Calculated properties

Crystal & Space group & System & Theory & Result \\
\hline
B2 InY & - & - & PBE & mass per unit volume 6.33 g cm⁻³; E_hull (compound itself excluded from the hull) -20 meV atom⁻¹; crystal binding energy relative to isolated atoms 3.76 eV per atom; density of states at the Fermi level 0.54 per eV per atom \\
SnHfGeS6 & P312, no. 149 & - & r2SCAN+rVV10 & mass per unit volume 4.65 g cm⁻³; E_hull (compound itself excluded from the hull) 122 meV atom⁻¹; crystal binding energy relative to isolated atoms 4.42 eV per atom \\
CrFeSb4 & P2/m & - & r2SCAN & mass per unit volume 7.49 g cm⁻³; E_hull (compound itself excluded from the hull) 70 meV atom⁻¹; crystal binding energy relative to isolated atoms 3.03 eV per atom; density of states at the Fermi level 0.53 per eV per atom \\
LiNiF4 & C2/m & - & r2SCAN+U & mass per unit volume 3.89 g cm⁻³; E_hull (compound itself excluded from the hull) 8 meV atom⁻¹ \\
RhHfMg2 & P4/nmm, no. 129 & - & PBEsol & mass per unit volume 7.29 g cm⁻³; density of states at the Fermi level 0.46 per eV per atom \\
Nb3Hf2Ge4 & Pnma, no. 62 & - & r2SCAN & mass per unit volume 9.87 g cm⁻³; E_hull (compound itself excluded from the hull) -50 meV atom⁻¹; crystal binding energy relative to isolated atoms 5.98 eV per atom; density of states at the Fermi level 0.40 per eV per atom \\
LiNaSe & P63/mmc, no. 194 & - & PBE & mass per unit volume 2.93 g cm⁻³; E_hull (compound itself excluded from the hull) 49 meV atom⁻¹; crystal binding energy relative to isolated atoms 2.90 eV per atom \\
Y3Rh2 & R-3 & - & r2SCAN+rVV10 & mass per unit volume 6.81 g cm⁻³; E_hull (compound itself excluded from the hull) 10 meV atom⁻¹; crystal binding energy relative to isolated atoms 5.67 eV per atom; density of states at the Fermi level 0.61 per eV per atom \\
marcasite OsN2 & - & - & r2SCAN & mass per unit volume 13.34 g cm⁻³; E_hull (compound itself excluded from the hull) 460 meV atom⁻¹; crystal binding energy relative to isolated atoms 5.45 eV per atom; density of states at the Fermi level 0.20 per eV per atom \\
Zr2OsPdAs2 & P21/m & - & PBEsol & mass per unit volume 10.53 g cm⁻³; density of states at the Fermi level 0.24 per eV per atom \\
LaNi2Si2 & I4/mmm & - & r2SCAN & mass per unit volume 6.37 g cm⁻³; crystal binding energy relative to isolated atoms 5.29 eV per atom; density of states at the Fermi level 0.71 per eV per atom \\
HfK2I6 & R-3, no. 148 & - & rev-vdW-DF2 & mass per unit volume 4.62 g cm⁻³ \\
Ni5Np & P6/mmm, no. 191 & - & r2SCAN & mass per unit volume 11.07 g cm⁻³; E_hull (compound itself excluded from the hull) -21 meV atom⁻¹; crystal binding energy relative to isolated atoms 4.82 eV per atom; density of states at the Fermi level 0.86 per eV per atom \\
KRbI & R3m, no. 160 & - & vdW-DF-cx & mass per unit volume 2.32 g cm⁻³; density of states at the Fermi level 0.342 per eV per atom \\
RhCaGe & Pnma, no. 62 & - & r2SCAN & mass per unit volume 6.32 g cm⁻³; E_hull (compound itself excluded from the hull) 27 meV atom⁻¹; crystal binding energy relative to isolated atoms 4.60 eV per atom; density of states at the Fermi level 0.46 per eV per atom \\
Sc3FeC4 & Immm & no spin & r2SCAN & mass per unit volume 4.49 g cm⁻³; crystal binding energy relative to isolated atoms 6.38 eV per atom; density of states at the Fermi level 0.384 per eV per atom \\
MgCa2H6 & I4/mmm, no. 139 & - & r2SCAN & mass per unit volume 1.86 g cm⁻³; crystal binding energy relative to isolated atoms 2.69 eV per atom \\
TlLa2 & I4/mmm, no. 139 & - & PBE & mass per unit volume 7.62 g cm⁻³; E_hull (compound itself excluded from the hull) 52 meV atom⁻¹; crystal binding energy relative to isolated atoms 3.75 eV per atom; density of states at the Fermi level 1.41 per eV per atom \\
Pt3Ga5Si & P3m1 & - & r2SCAN & mass per unit volume 10.37 g cm⁻³; E_hull (compound itself excluded from the hull) 7 meV atom⁻¹; crystal binding energy relative to isolated atoms 4.59 eV per atom; density of states at the Fermi level 0.34 per eV per atom \\
NdKTe4 & P4/nbm, no. 125 & - & r2SCAN+rVV10 & mass per unit volume 5.54 g cm⁻³; E_hull (compound itself excluded from the hull) -2 meV atom⁻¹ \\
Sn2GeTe2Se & P3m1 & - & r2SCAN+rVV10 & mass per unit volume 6.19 g cm⁻³; E_hull (compound itself excluded from the hull) 39 meV atom⁻¹; crystal binding energy relative to isolated atoms 3.36 eV per atom \\
ScBiGeTe4 & R3m, no. 160 & - & r2SCAN+rVV10 & mass per unit volume 6.48 g cm⁻³; E_hull (compound itself excluded from the hull) 45 meV atom⁻¹; crystal binding energy relative to isolated atoms 3.55 eV per atom \\
La2CCl2 & Immm, no. 71 & - & r2SCAN+rVV10 & mass per unit volume 4.59 g cm⁻³; E_hull (compound itself excluded from the hull) 106 meV atom⁻¹; crystal binding energy relative to isolated atoms 5.49 eV per atom; density of states at the Fermi level 0.20 per eV per atom \\
scheelite-type ZnCaF4 & - & - & PBEsol & mass per unit volume 3.98 g cm⁻³ \\
kyawthuite (BiSbO4) & C2/c & - & r2SCAN+rVV10 & mass per unit volume 8.48 g cm⁻³; E_hull (compound itself excluded from the hull) -81 meV atom⁻¹; crystal binding energy relative to isolated atoms 4.38 eV per atom \\
Cu4Y3Ge4 & Immm, no. 71 & - & r2SCAN & mass per unit volume 7.00 g cm⁻³; crystal binding energy relative to isolated atoms 4.65 eV per atom; density of states at the Fermi level 0.20 per eV per atom \\
ordered Ba0.5Ca0.5H2 & Pmc21, no. 26 & - & rev-vdW-DF2 & mass per unit volume 3.41 g cm⁻³; E_hull (compound itself excluded from the hull) 36 meV atom⁻¹ \\
AgTi2S4 & P3m1 & - & vdW-DF-cx & mass per unit volume 4.42 g cm⁻³; E_hull (compound itself excluded from the hull) 69 meV atom⁻¹; density of states at the Fermi level 0.56 per eV per atom \\
Al4ErLa & R-3m, no. 166 & - & r2SCAN & mass per unit volume 5.47 g cm⁻³; E_hull (compound itself excluded from the hull) 10 meV atom⁻¹; density of states at the Fermi level 0.62 per eV per atom \\
YP2 & P21/c & - & r2SCAN+rVV10 & mass per unit volume 4.25 g cm⁻³; E_hull (compound itself excluded from the hull) 41 meV atom⁻¹; crystal binding energy relative to isolated atoms 5.04 eV per atom; density of states at the Fermi level 0.03 per eV per atom \\
Sc2Zr3IrPt2 & Cmcm & - & r2SCAN & mass per unit volume 10.04 g cm⁻³; crystal binding energy relative to isolated atoms 6.38 eV per atom; density of states at the Fermi level 0.908 per eV per atom \\
GaHfNi2 & Fm-3m, no. 225 & - & r2SCAN & mass per unit volume 11.11 g cm⁻³; crystal binding energy relative to isolated atoms 5.18 eV per atom; density of states at the Fermi level 0.68 per eV per atom \\